According to HSE06, Al-site Mn in monoclinic ordered In$_{0.125}$Al$_{0.875}$N (Cm) (chemically ordered alloy, 4b site, 4 N neighbors, mean bond length 1.90 Å) (remark: this method missed its lab check on levels) has an emission width at 300 K (electron capture at charge 0) of 0.64 eV.
According to DD-RSH-CAM, As-site F in c-BAs has an emission width at 300 K (electron capture at charge +1) of 0.25 eV.
At the DD-RSH-CAM level, a substitutional Li atom in diamond (C) shows an emission width at 300 K (electron capture at charge 0) of 0.35 eV.
At the DD-RSH-CAM level, an interstitial P atom in ferroelectric LiNbO$_3$ (remark: a lower state may be missing; this method missed its lab check on levels) shows an emission width at 300 K (hole capture at charge +2) of 0.67 eV.
At the DD-RSH-CAM level, interstitial Ta in ZnTe (F-43m) (remark: a lower state may be missing; this method missed its lab check on levels) shows an emission width at 300 K (hole capture at charge +1) of 0.27 eV.
According to DD-RSH-CAM, Al-site Li in α-Al$_2$O$_3$ (R$\bar{3}$c) has an emission width at 300 K (electron capture at charge -1) of 0.89 eV.
At the HSE06 level, interstitial P in GeAsSe (Pnna) (remark: a lower state may be missing; this method missed its lab check on levels) shows an emission width at 300 K (electron capture at charge 0) of 0.27 eV.
At the HSE06 level, In-site Ba in rhombohedral ZnInGaO$_4$ (zinc indium gallium oxide) (R3m) (remark: not checked against measurements) shows an emission width at 300 K (electron capture at charge 0) of 0.55 eV.